Computed values

Compound  Space group  Theory  Result
Sr₅Au₂Zn  I4/mcm, tetragonal  DFT (r2SCAN)  highest NQR transition frequency for Zn 0.357 MHz
HfZr3C2  P-3m1  DFT (r2SCAN)  highest NQR transition frequency for Zr 1.77 MHz
LiSrMgAu₂  I4̄m2, tetragonal  DFT (r2SCAN)  highest NQR transition frequency for Au 160 MHz